Calculated properties

| formula | case | method | remark | result |
|---|---|---|---|---|
| hydroxylated monoclinic HfO2(-111) surface (2.3 terminal OH/nm², 2.3 bridging OH/nm²) | C atom (in C8H11O2Si; bonded to H and 2 C; one of 5 alike) of the adsorbed product of the step O-H* + SiPh(OMe)3 → O-SiPh(OMe)2* + MeOH, coverage 0.76 per nm² | r2SCAN ΔSCF on r2SCAN+rVV10 geometries | not checked against measurements; the product may have lower forms | core-level C 1s binding-energy shift (relative to C bonded to H and 2 C in gaseous SiPh(OMe)3, a mean over 2 such atoms) -0.56 eV; initial-state part of the C 1s shift (relative to C bonded to H and 2 C in gaseous SiPh(OMe)3, a mean over 2 such atoms) 0.12 eV; final-state (screening) part of the C 1s shift (relative to C bonded to H and 2 C in gaseous SiPh(OMe)3, a mean over 2 such atoms) -0.68 eV |
| surface-hydroxylated (0001) α-Al2O3 (areal density of bridging OH = 15.3 nm⁻²) | C atom (in a molecule with no bond to the surface; bonded to 3 H and O; one of 3 alike) of intact adsorbed SiPh(OMe)3, coverage 0.73 per nm² | PBEsol ΔSCF on r2SCAN+rVV10 geometries | not checked against measurements | C 1s CLS relative to the C bound to 3 H and O in gas-phase phenyltrimethoxysilane -0.66 eV |
| (101)-oriented α-cristobalite SiO2 with a single-silanol surface concentration of 4.9 × 10¹⁴ cm⁻² | C atom (in C6H20HfLaN3O2; bonded to 3 H, N and La) of the adsorbed product of the step La-O-H* + Hf(NMe2)4 → La-O-Hf(NMe2)3* + HNMe2 (earlier: LaCp3 binds at O-H and loses Cp as CpH, then H2O replaces the grafted group's Cp with OH, releasing CpH (twice)), coverage 0.61 per nm² | HSE06 ΔSCF on r2SCAN+rVV10 geometries | not checked against measurements; the product may have lower forms; less sure, as electrons probably drifted into a level that the hole pulls down | carbon 1s core-electron binding-energy shift relative to C bonded to 3 H and N in gaseous Hf(NMe2)4, averaged over 8 such atoms 0.88 eV |
| β-Si3N4(0001) surface with 6.0 OH and 6.0 NH groups per nm² | C atom (bonded to 3 H and Al; one of 2 alike) of intact adsorbed AlMe2Cl, coverage 0.67 per nm² | r2SCAN ΔSCF on r2SCAN+rVV10 geometries | not checked against measurements; the surface is metastable, as it has a lower form; a bond of the surface opens | C 1s binding energy shift relative to C bonded to 3 H and Al in gas-phase AlMe2Cl -1.98 eV; initial-state effect on the C 1s BE shift relative to the C atom bonded to 3 H and Al in AlMe2Cl vapor -1.08 eV; final-state (screening) contribution to the C 1s core-level shift relative to C bonded to 3 H and Al in gaseous AlMe2Cl -0.90 eV |
| bare Ru(0001) slab | C atom (bonded to O and Cr, and to 3 Ru of the surface; one of 3 alike) of intact adsorbed Cr(CO)6, coverage 0.99 per nm² | RPBE ΔSCF on r2SCAN+rVV10 geometries | not checked against measurements; at best metastable, as a reacted form is lower | C 1s CLS with the bare substrate's work function added, vs. gaseous Cr(CO)6 (C site bonded to O and Cr) -3.11 eV |
| H-terminated Si(100)-(2×1) (one H per dimer atom) | C atom (in a molecule with no bond to the surface; bonded to 3 H and N; one of 10 alike) of intact adsorbed Ta(NMe2)5, coverage 0.85 per nm² | PBEsol ΔSCF on r2SCAN+rVV10 geometries | not checked against measurements | C 1s core-level shift vs. C bonded to 3 H and N in gas-phase Ta(NMe2)5 -0.96 eV |
| bare Pt(111) | C atom (in C6H14NSi; bonded to H, N and 2 C; one of 2 alike) of reacted SiH3(NiPr2) (split into C6H14NSi (on Pt) and 3 × H (on Pt)), coverage 0.94 per nm² | PBEsol ΔSCF on r2SCAN+rVV10 geometries | not checked against measurements; other products may be lower; a charge-transfer final state, so the main line may lie higher | core-level C 1s binding-energy shift (relative to C bonded to H, N and 2 C in gaseous SiH3(NiPr2), after adding the adsorbate-free surface's work function) 0.06 eV |
| hydroxylated monoclinic ZrO2(-111), with 4.5 bridging OH per nm² | C atom (bonded to 3 H and C) of intact adsorbed Si(nPr)Cl3, coverage 0.75 per nm² | PBEsol ΔSCF on r2SCAN+rVV10 geometries | not checked against measurements; partly dissociated, with a bond stretched by over 18%; at best metastable, as a reacted form is lower; a bond of the surface opens | core-level C 1s binding-energy shift (relative to C bonded to 3 H and C in gaseous Si(nPr)Cl3) -1.48 eV |
| bare RuAl(110) | C atom (bonded to 2 H, N and C) of intact adsorbed EtNH2, coverage 1.00 per nm² | PBEsol ΔSCF on r2SCAN+rVV10 geometries | not checked against measurements | core-level C 1s binding-energy shift (relative to C bonded to 2 H, N and C in gaseous EtNH2, after adding the adsorbate-free surface's work function) -0.53 eV |